First-principles data

We ran r2SCAN on substitutional Cl on Si sites at the (101) twin boundary in C54 TiSi2 (1.24 solutes/nm², a < b < c setting) (remark: the solute's site lies off the boundary plane) and found that its shortest Cl-Ti contact is 2.48 Å, its shortest Cl-Si contact is 2.74 Å, its net atomic charge of the Cl solute from Bader analysis is -0.85 e and its increase in normal expansion over the pure, solute-free grain boundary is 0.08 Å.
When one Cl atom captured by the C monovacancy in tetragonal Ti2CN in I4_1/amd, #141 (Cl next to 6 Ti, 5 N and 7 C, with one N shifted from its own site onto an C site) is calculated with r2SCAN, the nearest Cl–Ti separation is 2.37 Å, the nearest Cl–N separation is 3.00 Å, the nearest Cl–C separation is 3.02 Å and the distance from Cl to the nearest ideal N lattice site (vacant) is 0.02 Å.